Formula	Space group	System	Theory	Remark	log10 of the vacancy concentration per host atom required to trap 50% of the P at 100 °C	log10 of the vacancy concentration per host atom required to trap 50% of the P at 400 °C	log10 of the vacancy concentration per host atom required to trap 50% of the P at 800 °C
cubic Ni₃Si	No. 221	V_Ni–P complex	r²SCAN+rVV10 on rescaled r²SCAN geometries	not checked against measurements; the small cell strains the interstitial, raising its energy	-59.3	-33.1	-21.0
cubic Mo₃Si	No. 223	V_Mo–P complex	r2SCAN	not checked against measurements	-85.6	-47.7	-30.1